compound; space group; case; theory; remark; surface energy γ [J/m^2]
Cu3GaS4; I-42m; (110) slab; r2SCAN; -; 0.57
BaWTeO5F2; P21/c; (100) slab; r2SCAN; -; 0.42
Mg3CdSe4; P-43m; (331) surface; r2SCAN+rVV10; -; 0.74
BaGeTeO6; P312; (11-22) slab; r2SCAN+rVV10; -; 1.03
Bi2W3O10(TeO3)2; C2/c; (001) slab; r2SCAN; perhaps lowered by a distortion; 0.53
Zr3O; R-3c; (10-10) slab; r2SCAN+rVV10; -; 2.16
Co2SbTe; P-6m2; (20-21) slab, alternate slab termination; r2SCAN+rVV10; -; 1.12
Y2Co2Cu; Immm; (112) slab; r2SCAN; -; 1.38
ThHf3N5; Cmcm; (132) slab; r2SCAN; -; 1.66
Mg3In2Ge3; Pnma; (201) slab; PBEsol; -; 0.62
Tb2Ni2Sn; Immm; (112) surface, no spin; r2SCAN; -; 1.13
AgZnAl2; R3m; (10-11) surface; r2SCAN; -; 0.97